Calculations on Ag3Mg2SbO6 [P3112] with DFT (r2SCAN) yield a mean αL (1300 K) of 11.0 10⁻⁶/K. With DFT (r2SCAN), we obtain for W2Co21B6 [Fm-3m] a mean αL (1000 K) of 9.1 10⁻⁶/K and a mean αL (1300 K) of 9.1 10⁻⁶/K. Calculations on YCoGe2 [Cmcm] with DFT (r2SCAN) yield a mean αL (100 K) of 6.9 10⁻⁶/K, a mean αL (200 K) of 9.7 10⁻⁶/K, a mean αL (300 K) of 10.5 10⁻⁶/K, a mean αL (400 K) of 10.8 10⁻⁶/K, a mean αL (500 K) of 11.0 10⁻⁶/K and a mean αL (700 K) of 11.1 10⁻⁶/K. Calculations on Heusler Co2FeSi with DFT (r2SCAN) yield a mean αL (100 K) of 3.4 10⁻⁶/K, a mean αL (200 K) of 6.9 10⁻⁶/K, a mean αL (300 K) of 8.1 10⁻⁶/K, a mean αL (400 K) of 8.6 10⁻⁶/K, a mean αL (500 K) of 8.8 10⁻⁶/K and a mean αL (700 K) of 8.9 10⁻⁶/K.